Computed values

the gas-phase ion-pair formation e⁻ + InH2(NMe2) → InH(NMe2)⁺ + H⁻ + e⁻ by CCSD(T)//ωB97X-D3(BJ) (remark: not checked against measurements) => thermodynamic threshold (T = 0 K) 8.83 eV
gas-phase electron-impact dissociative ionization e + CrOCl → CrCl⁺ + O + 2e by CCSD(T)//ωB97X-D3(BJ) (remark: not checked against measurements; some of this molecule's thresholds have a large triples correction) => thermodynamic threshold (T = 0 K) 13.40 eV
gas-phase dissociative electron attachment e⁻ + WCl5(SMe2) → WCl4(SMe2) + Cl⁻ by PBE0-D3(BJ)//ωB97X-D3(BJ) (remark: not checked against measurements) => thermodynamic threshold (T = 0 K) -0.86 eV
gas-phase ion-pair formation e⁻ + AlH2(OtBu) → AlH2⁻ + OtBu⁺ (rearranged) + e⁻ by B2GP-PLYP-D3(BJ)//ωB97X-D3(BJ) (remark: not checked against measurements) => thermodynamic threshold (T = 0 K) 9.95 eV
gas-phase ion-pair formation e⁻ + SnMeI2 → SnI2⁻ + CH3⁺ + e⁻ by ωB97M-V//ωB97X-D3(BJ) (remark: not checked against measurements) => thermodynamic threshold (T = 0 K) 8.93 eV
gas-phase dissociative electron attachment e⁻ + GeMe2(iPr) → GeMe(iPr) + CH3⁻ by r2SCAN-D4//ωB97X-D3(BJ) (remark: not checked against measurements) => thermodynamic threshold (T = 0 K) 2.23 eV
gas-phase dissociative ionization e⁻ + Me2NNH2 → CH3N(CH2)NH2⁺ + H + 2 e⁻, parent molecule: 1,1-dimethylhydrazine by B2GP-PLYP-D3(BJ)//ωB97X-D3(BJ) (remark: this method's mean absolute error is over its lab check's limit) => thermodynamic threshold (T = 0 K) 9.40 eV
the gas-phase dissociative ionization e⁻ + Ag(CO) → Ag⁺ + CO + 2 e⁻ by CCSD(T)//ωB97X-D3(BJ) (remark: not checked against measurements) => thermodynamic threshold (T = 0 K) 7.57 eV
the gas-phase dissociative ionization e⁻ + MgH(OMe) → Mg(OMe)⁺ + H + 2 e⁻ by ωB97M-V//ωB97X-D3(BJ) (remark: not checked against measurements) => thermodynamic threshold (T = 0 K) 10.36 eV
gas-phase dissociative ionization e⁻ + GeCl2(py) → GeCl2⁺ + pyridine + 2 e⁻, py: pyridine by r2SCAN-D4//ωB97X-D3(BJ) (remark: not checked against measurements) => thermodynamic threshold (T = 0 K) 11.02 eV
gas-phase dissociative ionization e⁻ + Ru(CO)2(CNMe) → Ru(CO)2 + CNMe⁺ + 2 e⁻, CNMe: methyl isocyanide by ωB97M-V//ωB97X-D3(BJ) (remark: not checked against measurements) => thermodynamic threshold (T = 0 K) 13.20 eV
electron-impact dissociative attachment of WFCl<sub>2</sub> gas forming WFCl and Cl⁻ by B2GP-PLYP-D3(BJ)//ωB97X-D3(BJ) (remark: not checked against measurements; includes a large, rough spin-orbit shift; a ground state's spin is unsure) => thermodynamic threshold (T = 0 K) 0.68 eV